Calculated properties

PET-MAD-S 1.6 (machine-learned potential) predicts that InZr2Ti (P4/mmm) has a ΔHf of -0.18 eV atom⁻¹. optB88-vdW predicts that GaIn3O8Zn2 (R-3m) (remark: doubtful: it includes the strain energy of another functional's geometry) has a ΔHf of -1.73 eV atom⁻¹. r2SCAN+rVV10 predicts that AuTa (P4/nmm) (remark: doubtful: it includes the strain energy of another functional's geometry) has a ΔHf of -0.09 eV atom⁻¹. optB86b-vdW predicts that D019 Ir3W (P6_3/mmc) has a ΔHf of -0.35 eV atom⁻¹. DFT-r2SCAN predicts that GaIrMgTi (F-43m) has a ΔHf of -0.66 eV atom⁻¹. DFT-HSE06 predicts that Sc2O3 (scandium oxide) (Immm) has a ΔHf of -3.69 eV atom⁻¹. In experiments on Sc2O3 (Ia-3), the formation enthalpy is -1918.8 kJ/mol (298 K). DFT-r2SCAN predicts that CaRh3SnGe (P-6m2) has a ΔHf of -0.65 eV atom⁻¹. DFT-HSE06 predicts that AlIn4PSb4 (R3m) has a ΔHf of -0.22 eV atom⁻¹. DFT-r2SCAN gives AuBaGaSn2 (I4mm) a ΔHf of -0.59 eV atom⁻¹. vdW-DF3-opt2 predicts that Pb4Se5Sn (C2/m) (remark: doubtful: it includes the strain energy of another functional's geometry) has a ΔHf of -0.55 eV atom⁻¹. DFT-r2SCAN gives ordered Hg0.25Zn0.75Te (Cm) a ΔHf of -0.45 eV atom⁻¹. r2SCAN+SOC predicts that GeZr2 (I4/mcm) has a ΔHf of -0.82 eV atom⁻¹. DFT-PBEsol gives F6PbPt (R-3) a ΔHf of -1.77 eV atom⁻¹. DFT-r2SCAN predicts that Gd2MnNi2 (Immm) has a ΔHf of -0.28 eV atom⁻¹. PET-OMat-S+D3(BJ) (machine-learned potential) gives La4S2SeTe3 (Pm) a ΔHf of -1.70 eV atom⁻¹. DFT (LDA) predicts that Ba2ZnAu (P3m1) (remark: doubtful: it includes the strain energy of another functional's geometry) has a ΔHf of -0.24 eV atom⁻¹. DFT-r2SCAN gives GaGeLaPt2 (I4mm) a ΔHf of -0.97 eV atom⁻¹. optB86b-vdW predicts that Cd2Cl5IMn (Cm) (remark: doubtful: it includes the strain energy of another functional's geometry) has a ΔHf of -1.16 eV atom⁻¹. DFT-r2SCAN predicts that BeHgS4Zn2 (R3m) has a ΔHf of -0.79 eV atom⁻¹. r2SCAN+SOC predicts that BeHg3Te4 (I-42m) has a ΔHf of -0.27 eV atom⁻¹. DFT-PBEsol predicts that CuFPSr (P4/nmm) has a ΔHf of -1.83 eV atom⁻¹. PET-OMat-S (machine-learned potential) gives BiCu2Tl (Pmmn) a ΔHf of 0.17 eV atom⁻¹. MACE-MPA-0 (machine-learned potential) predicts that Ba2CuGe6Ir (Amm2) has a ΔHf of -0.43 eV atom⁻¹. DFT-PBEsol predicts that Be2ZnCdSe4 (Pm) has a ΔHf of -0.67 eV atom⁻¹. DFT-r2SCAN predicts that YAgSSe (Cmm2) has a ΔHf of -1.51 eV atom⁻¹. r2SCAN+D3(BJ)-ATM+SOC gives Na4AuI2Cl (P2/m) a ΔHf of -1.34 eV atom⁻¹. DFT-PBEsol predicts that Al3GaN2P2 (Pm) has a ΔHf of -0.73 eV atom⁻¹. DFT (LDA) predicts that CdSe3Sr2 (Immm) has a ΔHf of -1.51 eV atom⁻¹. PET-MAD-S 1.6 (machine-learned potential) gives ordered CdS0.8Te0.2 (R3m) a ΔHf of -0.75 eV atom⁻¹. N12 predicts that O4SnZr (P2_12_12_1) (remark: doubtful: it includes the strain energy of another functional's geometry) has a ΔHf of -2.48 eV atom⁻¹. DFT-r2SCAN predicts that CaCs2H6Sr (Fm-3m) has a ΔHf of -0.50 eV atom⁻¹. rVV10 predicts that Fe4Pt5 (I4/mmm) (remark: doubtful: it includes the strain energy of another functional's geometry) has a ΔHf of -0.07 eV atom⁻¹.